Task: estimate the DFT-r2SCAN result for ZrS2 (zirconium(IV) sulfide) (space group I41/amd).
Answer: total-energy difference E − E_P42/nmc -128.9 meV/atom